First-principles data

| Crystal | Space group | Theory | Remark | net magnetization [μB per atom] |
|---|---|---|---|---|
| B₂C₈N₈Zn | P3̄m1, trigonal | r²SCAN+rVV10 | - | 0.0 |
| Ca2MgAg3 | P21/m | r²SCAN | - | 0.0 |
| C₁₆IrW₁₅ | Fmm2, orthorhombic | r²SCAN | - | 0.0 |
| AlMn₃ | Fm3̄m, cubic | r²SCAN | the magnetic order is undecided | 0.9 |
| Ga₃Rh₄Y | P4/mmm, tetragonal | r²SCAN | - | 0.0 |
| HfO₄Zr | P4̄m2, tetragonal | r²SCAN | - | 0.0 |
| Ag₂In₂S₅Zn | Cm, monoclinic | HSE06 | - | 0.0 |
| Hf₂Nb₂Rh | I4/mmm, tetragonal | PBEsol | - | 0.0 |
| Ag₂MgS₄Si | Pc, monoclinic | r²SCAN+rVV10 | - | 0.0 |
| Ba₂₄O₆₀SbSc₂₃ | Pm, monoclinic | r²SCAN | - | 0.0 |
| CeMgNi₄ | F4̄3m, cubic | r²SCAN | - | 0.0 |
| Na8Tl7Ni8GaF48 | P312 | HSE06 | the magnetic order is undecided | 0.0 |
| ScHf2N3 | Immm | r²SCAN | - | 0.0 |
| MoW₆ | R3̄, rhombohedral | r²SCAN | - | 0.0 |
| TlBS2 | R-3m | r²SCAN+rVV10 | - | 0.0 |
| Ga₂Ru | Fddd, orthorhombic | r²SCAN | - | 0.0 |